Compound & System & Theory & Remark & Result \\
\hline
gas-phase dissociative electron attachment e⁻ + Fe(acac)2 → Fe(acac)⁻ + acac & acac: acetylacetonato & r2SCAN-D4//ωB97X-D3(BJ) & not checked against measurements & thermochemical threshold energy at 0 K 4.18 eV \\
silicon-doped ZrO₂, monoclinic P21/c polymorph, 6.25% cation-site doping & in-plane lattice fixed to the polar phase's (001) plane at -3% biaxial strain, most stable orientation of this phase, one Zr₃₀Si₂O₆₄ special quasirandom structure & GGA-PBEsol & not checked against measurements & calculated band gap (counting any defect levels) 3.40 eV \\
amorphous multicomponent oxide with In, Ga and Zn cations in a mole ratio of 1:2:1 & O atom (neighbours Ga at 1.83 Å (which has 4 O), In at 2.10 Å (6 O), In at 2.14 Å (5 O)), pristine, quenched model 4, 1 eV broadening, energies calibrated against the measured ZnO peak & r2SCAN with half a core hole & such values missed their lab check; a learned potential made the glass & onset of the O K-edge absorption (where the cross-section reaches 0.25 Mb) 531.80 eV; centroid of the O K-edge absorption (over 528 to 548 eV) 538.88 eV; peak energy of the O K-edge absorption (1st of 3 peaks) 534.8 eV; peak energy of the O K-edge absorption (2nd of 3 peaks) 539.1 eV; peak energy of the O K-edge absorption (3rd of 3 peaks) 545.9 eV \\
amorphous multicomponent oxide with In, Ga and Zn cations in a mole ratio of 1:1:4 & Zn atom (bonded to 4 O at 1.88 to 2.04 Å), quenched structure 4, no defects & LAK on r2SCAN geometries & such values missed their lab check; a learned potential made the glass & quadrupole coupling C_Q of ⁶⁷Zn 24.6 MHz \\